A15 Nb3Pt (Pm-3n) | GGA-PBEsol | magnetization M 0.0 μB per atom
GdAgTe2 (P-421m) | r²SCAN+rVV10 | magnetization M 0.0 μB per atom
Zr₂Co₂Pb (No. 65) | r²SCAN | magnetization M 0.0 μB per atom
LaZn11 (I41/amd) | r²SCAN | magnetization M 0.0 μB per atom
Fe₃Pd₁₃ (No. 229) | r²SCAN | magnetization M 0.9 μB per atom
Mg₅TeSe₄ (No. 119) | r²SCAN | magnetization M 0.0 μB per atom
Sr₄Sn₄O₁₁ (No. 1) | r²SCAN | magnetization M 0.0 μB per atom
TaTe₅ (No. 63) | rev-vdW-DF2 | magnetization M 0.0 μB per atom
HfOsSi (No. 189) | r²SCAN | magnetization M 0.0 μB per atom
SnV2O7 (Pa-3) | r²SCAN | magnetization M 0.0 μB per atom
thallium tetrafluoroaluminate (No. 127) | r²SCAN+rVV10 | magnetization M 0.0 μB per atom
LaLu₃S₆ (No. 11) | HSE06 | magnetization M 0.0 μB per atom
Na₂ZnGe₂S₆ (No. 9) | r²SCAN | magnetization M 0.0 μB per atom
Ni₁₅PdSi₈O₃₂ (No. 12) | r²SCAN+U (remark: the magnetic order is undecided) | magnetization M 0.1 μB per atom
MoZn₅ (No. 71) | r²SCAN | magnetization M 0.0 μB per atom
SrAu₂Al₅ (No. 71) | r²SCAN | magnetization M 0.0 μB per atom
SmGaTe2 (P21/m) | r²SCAN+rVV10 (remark: 4f moments left out) | magnetization M 0.0 μB per atom
barium disulfide (No. 15) | r²SCAN | magnetization M 0.0 μB per atom
Sr4SiAs4 (P-43n) | r²SCAN+rVV10 | magnetization M 0.0 μB per atom
Zr₃As (No. 86) | r²SCAN+rVV10 | magnetization M 0.0 μB per atom
CaBi₂Te₄ (No. 166) | r²SCAN+rVV10 | magnetization M 0.0 μB per atom
hafnium oxysulfide (No. 198) | r²SCAN+D4 | magnetization M 0.0 μB per atom
Mg31TiO32 (Pm-3m) | r²SCAN0 (remark: the magnetic order is undecided) | magnetization M 0.0 μB per atom
CsGaH₃ (No. 12) | r²SCAN | magnetization M 0.0 μB per atom
Sc₂MgSi₂ (No. 127) | r²SCAN | magnetization M 0.0 μB per atom
YNiAl4Ge2 (R-3m) | GGA-PBEsol | magnetization M 0.0 μB per atom
α-Bi2O3 (P21/c) | r²SCAN | magnetization M 0.0 μB per atom
CdZn₃Te₄ (No. 215) | r²SCAN+rVV10 | magnetization M 0.0 μB per atom
strontium orthostannate (No. 138) | r²SCAN+rVV10 | magnetization M 0.0 μB per atom
Zn₂NiSeO₆ (No. 15) | r²SCAN+U (remark: the magnetic order is undecided) | magnetization M 0.2 μB per atom
zinc-blende ZnS (F-43m) | optB86b-vdW | magnetization M 0.0 μB per atom
BaHf7AsO16 (P1) | r²SCAN (remark: the magnetic order is undecided) | magnetization M 0.0 μB per atom